ZrIrHg (021) (Cmcm); DFT-LDA; work function φ 4.47 eV
Ca2BiSbO6 (112) (P2_1/c); r²SCAN; semilocal IP 5.41 eV; E_vac − E_CBM (semilocal DFT) 2.49 eV
Nd4SmTbTa2N8 (C2/m); r²SCAN; shear modulus G 123 GPa; elastic modulus (E) 303 GPa
Pr2Si2S7 (P2_1/c); r²SCAN; atomic volume 24.8 Å3/atom
distorted antiperovskite Ca3AsN (001); r²SCAN (remark: may be polar); surface energy 1.11 J m⁻²
In2Hf3O9 (C2); a search for surface states (r²SCAN); calculated E_g(surface, semilocal) 2.59 eV
NaLaTi2O6 (Cmcm); DD-RSH-CAM with spin-orbit coupling; calculated minimum direct energy gap less the fundamental gap with the dielectric-dependent range-separated hybrid DD-RSH-CAM 0.03 eV
Hf19C12Te5 (P-62m); r²SCAN; ρ 12.13 g/cm³; energy relative to competing phases 70 meV atom⁻¹; crystal binding energy relative to isolated atoms 7.13 eV per atom; total DOS at the Fermi energy 0.20 per eV per atom
NdAuIn (P-62m); r²SCAN; bulk modulus B 86 GPa
BaBi2Te2O12 (0001) (P-3); band alignment in G0W0 (on r²SCAN's bands); G0W0 ionization potential of the most stable surface 10.37 eV; electron affinity from one-shot GW 6.97 eV
Tb6Zr6N11 (P-31m); r²SCAN; atomic volume 14.0 Å3/atom
Pt2Al (I4/mmm); r²SCAN; ρ 15.83 g/cm³; crystal binding energy relative to isolated atoms 5.85 eV per atom; total DOS at the Fermi energy 0.328 per eV per atom
CsHf8Nb8Si16Sb9Te7 (P4mm); r²SCAN+rVV10; heat of formation -0.62 eV per atom
Y4Sc3S8 (I4/mmm); r²SCAN; atomic volume 21.1 Å3/atom
Ba2AsF (Pnma); HSE06+D3; calculated band gap 1.53 eV
Hf3Zr3Mo4N6S8Br6 (P3); HSE; calculated band gap 2.05 eV
AgHgAl (10-12) (P-3m1); r²SCAN; work function φ 4.21 eV
Sc2AgZn (Fm-3m); r²SCAN; ρ 5.67 g/cm³; energy relative to competing phases 13 meV atom⁻¹; crystal binding energy relative to isolated atoms 3.42 eV per atom; total DOS at the Fermi energy 0.71 per eV per atom
Cs2Te (Pnma); DD-r²SCANH with spin-orbit coupling; calculated band gap 3.42 eV; vs measured: band gap 3.3 eV
SrCa2GeS4 (P31); DD-r²SCANH with spin-orbit coupling; calculated band gap 2.16 eV
SnGe3O6 (R3); HSE; calculated band gap 3.66 eV
Zn21S20 (Cm); r²SCAN; shear modulus G 34 GPa; elastic modulus (E) 89 GPa
ScVO4 (001) (C2/m); r²SCAN+rVV10 (remark: the crystal distorts in a learned potential); semilocal IP 7.15 eV; E_vac − E_CBM (semilocal DFT) 4.60 eV
CuGaTeSe (Cc), (20-1) surface; r²SCAN+rVV10; surface energy 0.52 J m⁻²
NaCaTiNbO6 (R3); GGA-PBEsol; bulk modulus B 139 GPa
GdZr6TaO16 (I-4m2); r²SCAN (remark: the magnetic order is undecided); maximum local magnetic moment 6.86 μB; J_s 0.30 T; energy advantage of parallel spin alignment over the best alternative arrangement -1 meV per magnetic atom
Al7CrTa16O48 (Cmmm); r²SCAN; atomic volume 10.8 Å3/atom
BaCuScSe3 (Cmcm); r²SCAN; atomic volume 24.1 Å3/atom
MgNiGeO4 (Imma); r²SCAN; total magnetic moment per atom 0.00 μB/atom
Rh4Ti3Te4 (I-42m); r²SCAN+rVV10; bulk modulus B 131 GPa
SrBON (R3c); HSE; total magnetic moment per atom 0.00 μB/atom
Ba2AuO3 (121) (Immm); r²SCAN+rVV10; work function φ 2.69 eV